Calculated properties

Crystal  Symmetry  System  Functional  Calculated band gap [eV]  experiment
Ca4Mg2As2BiSb  Cm  -  DFT-LDA  0.93  -
Pb3RuY3Ge2  P-62m  -  r²SCAN+SOC  0.00  -
NOBr (nitrosyl bromide)  Pnma  -  DSH  2.38  -
HfPb2O4  I4/mmm  using the Ba2HfO4 cell parameters  BLYP  1.77  -
S  Pnnm  +3% biaxial strain in the (001) plane  HSE06+D3(BJ)  3.31  unstrained S (Fddd): band gap 2.6 eV (300 K)
Al2Ga2As3Sb  R3m  using the Ga2Al2P3Sb cell parameters  GW (G₀W₀@HSE06)  1.38  -
Sn2Pb5S7  C2/m  at p = 2 GPa  mTASK  0.86  -
Zr2HfSTe5  Cm  (001) biaxial strain, ε = +1%  rev-vdW-DF2  0.00  -
AgZnGaSe3  Cm  +1% uniaxial strain along [010]  HSE06 hybrid DFT  1.06  -
Pt2S2SeTe  P21/m  -  BEEF-vdW  0.00  -
Pd2Te3  R-3m  -  HSE06+D3(BJ)  0.00  -
ReTi2S3Se3  Cm  using the Hf2ReS3Se3 cell parameters  rev-vdW-DF2  0.00  -